First-principles data

We ran r2SCAN+rVV10 on the reaction H2(g) + F* → H* + HF(g) (exchange with a surface group; the two bonds swap partners) at a surface Si atom on F-terminated Si(001)-(2×1) (in-plane supercell area 2.36 nm²) and found that its H-Si distance at the transition state (a bond that the reaction forms) is 1.69 Å, its H-F distance at the transition state (a bond that the reaction forms) is 1.25 Å, its H-H distance at the transition state (a bond that the reaction breaks) is 0.96 Å, its Si-F distance at the transition state (a bond that the reaction breaks) is 1.99 Å and its lower bound on the transition state's imaginary frequency is 1060 cm-1.